DFT results

According to r2SCAN+rVV10, Th2Te3 (Pnma) has a charge-current spin polarization P<sub>j</sub> (majority spin positive) of 0.00 %, a square root of the Fermi-surface average of v_F² of 1.82 10⁵ m/s, a ħω_p (minimum over directions) of 0.93 eV, an electron mean free path–resistivity product λρ_0 of 74.2 10⁻¹⁶ Ω m², a ρλ along the best axis of 46.9 10⁻¹⁶ Ω m² and a highest ρλ among the transport axes of 127.0 10⁻¹⁶ Ω m².
At the HSE06 hybrid DFT level, hexagonal ScNb<sub>3</sub>O<sub>6</sub> (scandium niobium oxide) (P-62m) shows a volume per atom of 11.9 Å3/atom.
According to r2SCAN+DMFT at 600 K with a fixed double counting, tetragonal Ca<sub>2</sub>CuN<sub>2</sub> (calcium copper nitride) (I4/mmm) (double counting: fixed, bands: r2scan, kelvin: 600) (remark: with mostly assumed scattering) has an electronic contribution to the thermal conductivity of the paramagnetic phase at 600 K (DMFT) of 12.7 W/(m·K).
At the G0W0@r2SCAN, with spin-orbit coupling where it matters, at 300 K level, trigonal Ni<sub>2</sub>Zr<sub>3</sub>S<sub>6</sub> (nickel zirconium sulfide) (P31m) (start: r²SCAN, carriers: electrons) shows an n-type DOS effective mass m<sub>d</sub>* at the G₀W₀ level of 2.08 m0.
According to HSE06, on the structure from r2SCAN+U, tetragonal NiNb<sub>2</sub>O<sub>6</sub> (nickel niobate) (P4<sub>2</sub>/mnm) has a clamped-ion dielectric permittivity ε(∞) of 5.48.
According to r2SCAN+rVV10, trigonal Bi1 Sb2 Te3 (P-3m1) has a total magnetic moment per atom of 0.00 μB per atom.
At the HSE06 hybrid DFT level, B-type dysprosium disilicate (remark: 4f levels left out) shows a calculated E<sub>g</sub> of 6.47 eV.
According to strained cells' levels (r2SCAN, without spin-orbit coupling), orthorhombic GaO (gallium monoxide) (Pbca) (temperature: 300, bands: hse06, carriers: electrons, doping: 19) has a deformation potential Ξ of the conduction band of 7.3 eV.
At the HSE06+D3 level, monoclinic InGaTe<sub>2</sub> (indium gallium telluride) (Cm) shows a volume per atom of 30.8 Å3/atom.
According to r2SCAN, from the Fermi surface, tetragonal Cu<sub>3</sub>Ge (copper germanide) (I4/mmm) has an average plasma frequency ω<sub>p</sub> of 7.07 eV.
According to r2SCAN+rVV10, orthorhombic Ge1 Pt1 Te1 (Pca2<sub>1</sub>) has an E<sub>form</sub> of -0.50 eV/atom.
At the r2SCAN meta-GGA level, monoclinic TcNb₂S (#11) (without spin polarization) shows a theoretical density of 7.88 g cm⁻³, an atomisation energy per atom of 6.14 eV/atom and a Fermi-level density of states of 0.512 per eV per atom.
At the a model fitted to full electron-phonon transport (PBEsol, on bands fitted to HSE06's) level, trigonal C1 Hf2 O2 (P-3m1) (carriers: both) shows a maximum n-type power factor (direction-averaged, from a model fitted to full matrix elements) of 27 μW/(cm K²).
According to r2SCAN meta-GGA, Fe3Ga2 (R-3m) has a total magnetic moment per atom of 1.31 μB per atom.
According to r2SCAN meta-GGA, a (112)-oriented surface of monoclinic Ca<sub>11</sub>Fe<sub>2</sub>N<sub>10</sub> (calcium iron nitride) (Cm) (remark: may be polar) has a surface energy per unit area of 0.87 J/m^2.
According to DFT (PBEsol), orthorhombic B2 C2 Y1 (Pbam) has a total magnetic moment per atom of 0.00 μB per atom.
According to r2SCAN meta-GGA, orthorhombic Ca2 F2 Nb1 O4 Ta1 (Ima2) has a shear modulus of elasticity of 73 GPa and an elastic modulus of 187 GPa.
At the r2SCAN+rVV10 level, a (100)-oriented surface of tetragonal ZnCN<sub>2</sub> (zinc cyanamide) (I-4m2) shows an E<sub>vac</sub> − E<sub>VBM</sub> of 5.88 eV.
According to r2SCAN meta-GGA, hexagonal Hf<sub>5</sub>Zr<sub>3</sub>Ti intermetallic (P-62m) has a theoretical density of 10.16 g cm⁻³, an energy relative to competing phases of 91 meV per atom, an atomisation energy per atom of 5.88 eV/atom and a Fermi-level density of states of 0.87 per eV per atom.
According to r2SCAN meta-GGA, orthorhombic AlOF (aluminum oxyfluoride) (Cmcm) has a theoretical density of 3.31 g cm⁻³, an energy relative to competing phases of 91 meV per atom and an atomisation energy per atom of 5.90 eV/atom.
According to r2SCAN's bands fitted to HSE06's (with spin-orbit coupling), cubic GaAl<sub>3</sub>As<sub>4</sub> (gallium aluminum arsenide) (P-43m) has a HSE06 band gap of the underlying bands, including spin–orbit coupling of 1.80 eV.
At the r2SCAN+rVV10 level, a (331)-oriented surface of cubic PbF<sub>2</sub> (lead(II) fluoride) (Fm-3m) shows a surface energy per unit area of 0.39 J/m^2.
According to DFT (PBEsol), the (110) surface of VWTc2 (Fm-3m) has a surface energy per unit area of 3.16 J/m^2.
At the Boltzmann equation in PET-MAD, on a structure that the potential relaxed and DFT didn't level, monoclinic CaLa<sub>2</sub>C<sub>6</sub> (calcium lanthanum carbide) (P2<sub>1</sub>/c) (temperature: 300) shows an average phonon thermal conductivity at 300 K from Boltzmann transport with an ML potential of 2.57 W/(m·K), a maximum directional lattice thermal conductivity κ<sub>lat</sub> at T = 300 K (BTE with MLIP force constants) of 2.93 W/(m·K), a Boltzmann-transport lattice thermal conductivity κ<sub>l</sub> along the poorest-conducting direction at 300 K from a machine-learned force field of 2.11 W/(m·K), an anisotropy factor κ<sub>lat</sub>(max)/κ<sub>lat</sub>(min) at T = 300 K from the BTE with MLIP force constants of 1.39, an isotopically pure mean κ<sub>L</sub> at 300 K (MLIP, BTE) of 2.57 W/(m·K) and a mean ratio of phonon linewidth to phonon frequency at 300 K from the Boltzmann equation with MLIP force constants of 3.38 %.